Simulation summary

compound  space group  case  method  remark  result
B2NSb  P-6m2  -  rev-vdW-DF2  -  ρ 4.245 g/cc; mean nearest-neighbour distance 1.941 Å; lattice parameter a 3.361 Å; average distance from the Sb site to its 3 nearest neighbors 1.941 Å
B1 HfC  -  +3.38% shear strain between [001] and [110]  vdW-DF-cx  -  computed bandgap 0.00 eV
Ge3Si2C  I-4m2  -  r2SCAN  doubtful  density of states N(E) averaged over approximately EF ± 0.2 eV 0.023 states/eV per atom
O1-NiO2  -  +0.75% biaxial strain in the (0001) plane  PET-OMAD-S+D3(BJ) (machine-learned potential)  without LO-TO splitting  highest Γ-point phonon frequency 633 cm-1
In2Al3P2As3  R3m  -1.5% biaxial strain in the (11-20) plane  PBEsol  -  V/N 23.4 A^3/atom
Cu2InGaO4  P-3m1  +0.5% uniaxial strain along [0001]  GW (G₀W₀@PBE)  -  computed bandgap 1.59 eV
W2MoSi6  C222  +3% biaxial strain in the (001) plane, other dimensions held  MS2  -  computed bandgap 0.00 eV
Mn2OS  P-6m2  at 10 GPa  PBE  -  magnetic moment per atom 1.15 Bohr magnetons per atom
TiWO5  Amm2  -3.6% biaxial strain in the (001) plane  PBEsol  doubtful  elastic strain energy 54.95 meV atom⁻¹
ZnHgBr4  -  sheet, +3.6% biaxial strain in its plane  PBE+D4  doubtful  electron effective mass 0.40 m₀
cubic PbHfO3  Pm-3m  started as Pm-3m  LDA  -  formation energy from the elements -2.89 eV per atom
ordered In0.25Ga0.75S  P3m1  -  PBE+D3(BJ)  without LO-TO splitting  highest Γ-point phonon frequency 355 cm-1
Fe3CoPt3Ni5  Pmm2  -0.75% biaxial strain in the (001) plane  SevenNet-l3i5 (machine-learned potential)  -  elastic strain energy 1.003 meV atom⁻¹; mean in-plane normal stress in the tension-positive convention -1.745 GPa
Al6N5P  P3m1  -  PBEsol  -  density of states N(E) averaged over approximately EF ± 0.4 eV 0.096 states/eV per atom
TaNbO5  I4mm  -  PBEsol  -  computed bandgap 1.26 eV
TiCo2NiSi2  Pmn21  -  PBEsol  -  density of states N(E) averaged over approximately EF ± 0.4 eV 0.778 states/eV per atom
NiCu  C2/m  +2.4% uniaxial strain along [010]  r2SCAN  -  ⟨vF⟩ 2.352 10⁵ m/s; elastic strain energy 3.295 meV atom⁻¹; applied uniaxial stress (σ > 0 for tension) 3.969 GPa
CsTlF3  Fm-3m  +2% biaxial strain in the (001) plane  LDA  -  ρ 6.267 g/cc; mean nearest-neighbour distance 2.426 Å; shortest Cs–X distance (X in the first shell) 3.321 Å; longest Cs bond length in the first coordination shell 3.367 Å; out-of-plane strain ε⊥ for the (001) orientation -0.944 %
TbAs  I4/mmm  on the lattice of TbP  PBE  doubtful  density of states N(E) averaged over approximately EF ± 0.4 eV 1.779 states/eV per atom
MnCo3P4O16  Pm  -  r2SCAN  -  largest single-site spin moment (m_max) 3.720 μB
Mg6CdZnSe8  Cmmm  -0.5% biaxial strain in the (100) plane  LDA  doubtful: the gap is so narrow that the bands may be inverted  electron effective mass 0.24 m₀
Hf2TiO6  Immm  -  PBE  without LO-TO splitting  highest Γ-point phonon frequency 657 cm-1
MoTiIrAl6  P2  at 7.5 GPa  PBE  -  lattice parameter a 4.741 Å; lattice parameter b 6.711 Å; c 4.782 Å; ρ 6.277 g/cc; mean nearest-neighbour distance 2.590 Å; average distance from the Ir site to its 10 nearest neighbors 2.679 Å
chalcopyrite CuTlSe2  -  -0.75% biaxial strain in the (001) plane  PBE+D3(BJ)  -  computed bandgap 0.00 eV
NaSbSe2  P2/c  -  PET-MAD-S 1.6 (machine-learned potential)  -  V/N 27.3 A^3/atom
In6PAs5  P3m1  -1.2% biaxial strain in the (0001) plane  PBEsol  -  frequency of the lowest Γ-point optical mode (negative values denote imaginary frequencies) 27.31 cm-1
ZrOSe  P4/nmm  -  PBE  -  shear modulus (VRH average) 76.78 GPa; VRH-averaged elastic modulus E 195.4 GPa; c11 241.2 GPa; c12 123.9 GPa; c13 94.52 GPa
CaF2-type NiSi2  -  -3% uniaxial strain along [110], other dimensions held  r2SCAN  -  density of states N(E) averaged over approximately EF ± 0.2 eV 0.270 states/eV per atom; ⟨vF⟩ 6.422 10⁵ m/s
fluorite-type CoSi2  -  +2% biaxial strain in the (001) plane  RPBE  without LO-TO splitting  highest Γ-point phonon frequency 348 cm-1
ordered Ta0.5Nb0.5Ru3  P4/mmm  +1.6% biaxial strain in the (001) plane  LDA  doubtful  elastic strain energy 7.708 meV atom⁻¹
HfW3S4O4  Cmmm  -  PBE  -  lattice parameter a 6.986 Å; lattice parameter b 8.566 Å; c 6.108 Å; ρ 8.379 g/cc; mean nearest-neighbour distance 2.169 Å; shortest S–X distance (X in the first shell) 2.390 Å
SnS  Pnma  +2% uniaxial strain along [001], other dimensions held  SevenNet-l3i5 (machine-learned potential)  -  frequency of the lowest Γ-point optical mode (negative values denote imaginary frequencies) 23.82 cm-1